Calculated properties

1. MgNiSiO4 olivine: r2SCAN net spin moment 0.00 Bohr magnetons per atom
2. Pt2MnGa (Fm-3m), on the lattice of Ni2MnGa: PBEsol net spin moment 0.93 Bohr magnetons per atom
3. chromium sulfur bromide, two-dimensional structure, +1.2% uniaxial strain in its plane, at right angles to a shortest lattice vector: PBE+U net spin moment 1.00 Bohr magnetons per atom
4. ThCo2Sn2 (P4/nmm), spins alternating (110) planes: PBEsol net spin moment 0.13 Bohr magnetons per atom